{"compound": "amorphous oxide of Ga and Zn in the atomic ratio 5:1", "system": "Ga atom (bonded to 5 O at 1.79 to 2.28 Å), sample 5, generated by quenching, no defect introduced", "method": "r²SCAN with semicore states", "remark": "such values missed their lab check; a learned potential made the glass", "quadrupole coupling C_Q of ⁷¹Ga [MHz]": -20.4}